DFT results

an adlayer of RhCp on Rh(100), 1.82 nm² cell by rev-vdW-DF2 (remark: not checked against measurements; at best metastable in rev-vdW-DF2; lies above a mixture of thinner and denser layers in rev-vdW-DF2) -> mean formation energy per adsorbate (5.0 per nm², against Rh(s), CH4(g) and H2(g)) 5.29 eV